low-density amorphous InGaZnO4 (4.75 g/cm³), interstitial H (charge 0; as H on metal; nearest metals Zn at 1.6 Å, In at 2.1 Å, Zn at 3.2 Å, In at 3.5 Å and Ga at 3.6 Å) | r²SCAN (remark: not checked against measurements; a learned potential made the glass; the structure isn't a minimum in HSE06; this form is never the stable one in HSE06) | standard deviation of the whole ESR pattern from In, Ga and H hyperfine splittings 27.5 mT | standard deviation of the whole ESR pattern from In, Ga and H hyperfine splittings (without the nucleus that adds most) 11.3 mT | participation ratio of the spin (as a share of a cell of about 170 atoms) 0.046